First-principles data

We ran r2SCAN+rVV10 on GdFe2Si2 (I4/mmm) and found that its density is 6.91 g/cm³, its energy above competing phases is -50 meV/atom, its cohesive energy is 5.32 eV/atom and its states at Fermi level is 0.26 per eV per atom.

We ran r2SCAN meta-GGA on CaGaSiH (P3m1, no. 156) and found that its density is 3.39 g/cm³, its energy above competing phases is 16 meV/atom and its cohesive energy is 3.44 eV/atom.

When Cs3TaTe4 (P-421c) is calculated with r2SCAN meta-GGA, the density is 4.56 g/cm³ and the energy above competing phases is -90 meV/atom.

We ran r2SCAN meta-GGA on LiTi₂Al (Fm-3m, no. 225) and found that its density is 3.30 g/cm³, its energy above competing phases is 197 meV/atom, its cohesive energy is 3.69 eV/atom and its states at Fermi level is 0.38 per eV per atom.

We ran r2SCAN meta-GGA on TlTaS₃ (Pnma, no. 62) and found that its density is 6.73 g/cm³, its energy above competing phases is -32 meV/atom and its cohesive energy is 4.74 eV/atom.

When chalcopyrite CdSiAs2 (I-42d) is calculated with GGA-PBE, the density is 4.88 g/cm³, the energy above competing phases is -26 meV/atom and the cohesive energy is 2.94 eV/atom. As measured, CdSiAs2 (I-42d) has a density of 5.12 g/cm³ (chalcopyrite, 298 K, X-ray).

We ran r2SCAN+rVV10 on LiMoCl₄ (P2/c, no. 13) and found that its density is 3.09 g/cm³ and its cohesive energy is 3.68 eV/atom.

When LiCoCu2 (P-6m2) is calculated with r2SCAN meta-GGA, the density is 6.88 g/cm³, the energy above competing phases is 134 meV/atom, the cohesive energy is 3.42 eV/atom and the states at Fermi level is 0.54 per eV per atom.